DFT results

formula  case  theory  remark  oxygen-17 quadrupolar coupling C_Q [MHz]
InGaZnO4 (amorphous, low density, 5.53 g/cm³)  O atom (bonded to 2 Ga and 1 Zn; 2.46 Å from the defect) at an O vacancy holding one H (charge -1; as H on metal; the missing O was bonded to 2 In and 1 Ga; nearest metals In at 1.4 Å, In at 2.1 Å, Ga at 2.7 Å, Ga at 3.2 Å and Zn at 3.2 Å)  LAK on r2SCAN geometries  such values missed their lab check; a learned potential made the glass; it may ionize in a larger cell; metals trap two of the electrons, and in HSE06 such forms are almost never as stable as charge +1  -3.69